Compound  Theory  Remark  Segregation energy from the Cu lattice interior, most stable bulk site as reference (negative = stable segregation) [eV]
magnesium diffusing along a symmetric Σ3 (112)[1-10] tilt boundary in FCC copper  r2SCAN meta-GGA  this method missed its lab check  -0.33